Computed values

DD-r2SCAN + one-dimensional multiphonon theory with HSE06 coupling gives the vacancy–hydrogen complex (V(O)–H(i)) in monoclinic HfO2 in P21/c, no. 14 (O site in a shell of 4 Hf, mean radius 2.20 Å, charge states 0 and -1 with net moments of 1 μB and 0 μB respectively, the 0 state being metastable) (remark: one charge is never the lowest (negative U); one vibration describes it poorly; other routes probably dominate; such values missed their lab check badly, and real capture can be far faster) a direct multiphonon capture cross-section at 300 K (electron capture at charge 0) of 4e-17 cm².
HISS + one-dimensional multiphonon theory with HSE06 coupling predicts that a technetium dopant on a titanium site (Tc(Ti)) in rutile TiO2 in P42/mnm, no. 136 (total spin moment of 3 μB in the 0 charge state and 2 μB in the -1 charge state) (remark: a lower electronic state was found; depends on the cell's size; such values missed their lab check badly, and real capture can be far faster) has a direct multiphonon capture cross-section at 300 K (electron capture at charge 0) of 6.1e-15 cm².
DD-r2SCAN + one-dimensional multiphonon theory with HSE06 coupling gives the germanium–silicon complex (Ge(Si)–Si(i)) in c-Si (net spin moment: 1 μB for charge +1, 0 μB for charge 0, metastable defect configuration for charge +1) (remark: it has rearranged away from the named sites; one charge is never the lowest (negative U); one vibration describes it poorly; from an extrapolated curve; other routes probably dominate; such values missed their lab check badly, and real capture can be far faster) a direct multiphonon capture cross-section at 300 K (electron capture at charge +1) of 3.3e-19 cm².
HSE06 + one-dimensional multiphonon theory predicts that vanadium (V, which isn't a vacancy) on Si's site next to a vacancy of C in 4H-SiC in P63mc (on the hexagonal site of C and the hexagonal site of Si, net spin 1 μB at charge +2 and 2 μB at charge +1, in a metastable form at charge +2) (remark: such values missed their lab check badly, and real capture can be far faster) has a direct multiphonon capture cross-section at 300 K (hole capture at charge +1) of 4e-18 cm², a direct multiphonon capture cross-section at 150 K (hole capture at charge +1) of 7.2e-19 cm², a direct multiphonon capture cross-section at 450 K (hole capture at charge +1) of 8.4e-18 cm², a direct multiphonon capture coefficient at 300 K (hole capture at charge +1) of 3.6e-11 cm³/s and an activation energy of the capture cross-section near 300 K (hole capture at charge +1) of 0.05 eV.